First-principles data

r2SCAN+U gives CuZn4O5 (I-4) a calculated bandgap of 1.00 eV.